Computed values

## wurtzite LaN in P63mc
r²SCAN results
hydrostatic piezoelectric charge coefficient: 24.1 pC/N
minimum principal strain per unit electric field along the polar axis: -29.4 pC/N
maximum shear-mode piezoelectric charge coefficient: 86.9 pC/N
maximum thickness-shear mode (TSM) coupling k²: 31.8 %

## Li₂ScAlS₄ (lithium scandium aluminum sulfide) in C2
r²SCAN results
hydrostatic piezoelectric charge coefficient: 20.3 pC/N
minimum principal strain per unit electric field along the polar axis: -13.4 pC/N
maximum shear-mode piezoelectric charge coefficient: 38.6 pC/N
maximum thickness-shear mode (TSM) coupling k²: 18.1 %